Compound; Symmetry; Case; Functional; Remark; Result
RbNaMg2P2; P4mm; -; r2SCAN+D4; -; static dielectric constant 12.3
BaZnOSe; P63mc; -; DFT (r2SCAN); without LO-TO splitting; top zone-centre optical mode 593 cm-1
Zr2NbB6; P6/mmm; -; MS1; -; cell volume per atom 9.9 Å³/atom
Cd2HgS2Se; R3m; -; MVS; -; calculated band gap 1.30 eV
MgScV2N; P4/mmm; -; DFT (r2SCAN); -; ρ_0λ along c 10.76 10⁻¹⁶ Ω m²
ordered AgAlS0.5Se1.5; C2; +3.6% [100] uniaxial strain; DFT (r2SCAN); -; "minimum optical phonon frequency ω_min at the Γ point (imaginary modes negative) 30.22 cm-1; orientationally averaged electronic relative permittivity ε_r,∞ 5.912; zero-frequency electronic refractive index (directional average) 2.432"
Cu2NaPSSe3; Cm; -; PET-OMAD-S (machine-learned potential); -; ΔE_f -0.37 eV/atom
Co3CuNb2; R-3m; -; DFT (r2SCAN); doubtful: the cells may be in different spin or electronic states, so their differences needn't come from the stated change; minimum optical phonon frequency ω_min at the Γ point (imaginary modes negative) -89.96 cm-1